First-principles data

- diamond cubic Si [Fd-3m], In on Si's site next to Pt on Si's site, in its lowest form at each charge: HSE06 lowest eigenvalue of the elastic dipole tensor in charge state +1, with the Fermi level at the VBM (positive for lattice expansion) 4.7 eV, intermediate principal double-force moment of the defect (elastic dipole, positive = expansive), charge +1, Fermi level at the top of the valence band 7.1 eV, largest principal value of the elastic dipole tensor in charge state +1 with the Fermi level at the VBM (positive for lattice expansion) 7.1 eV
- rutile GeO2 [P42/mnm], Sb on Ge's site next to a vacancy of O, in its lowest form at each charge: HSE06 (remark: the pair may not be bound; not checked against measurements) lowest eigenvalue of the elastic dipole tensor in charge state +3, with the Fermi level at the VBM (positive for lattice expansion) 6.9 eV, intermediate principal double-force moment of the defect (elastic dipole, positive = expansive), charge +3, Fermi level at the top of the valence band 23.6 eV, largest principal value of the elastic dipole tensor in charge state +3 with the Fermi level at the VBM (positive for lattice expansion) 24.6 eV
- HfSiO4 [I41/amd], interstitial Pd, in the lowest form on its migration path: r2SCAN (remark: not checked against measurements) lowest eigenvalue of the elastic dipole tensor in charge state +2, with the Fermi level at the VBM (positive for lattice expansion) 8.9 eV, intermediate principal double-force moment of the defect (elastic dipole, positive = expansive), charge +2, Fermi level at the top of the valence band 17.2 eV, largest principal value of the elastic dipole tensor in charge state +2 with the Fermi level at the VBM (positive for lattice expansion) 22.4 eV
- rhombohedral perovskite lanthanum aluminum oxide, point defect Ni_Al, in its lowest form at each charge: DD-r2SCAN (remark: rough, as the host's stress is far from linear; not checked against measurements) lowest eigenvalue of the elastic dipole tensor in charge state +1, with the Fermi level at the VBM (positive for lattice expansion) -1.8 eV, intermediate principal double-force moment of the defect (elastic dipole, positive = expansive), charge +1, Fermi level at the top of the valence band -1.3 eV, largest principal value of the elastic dipole tensor in charge state +1 with the Fermi level at the VBM (positive for lattice expansion) -1.3 eV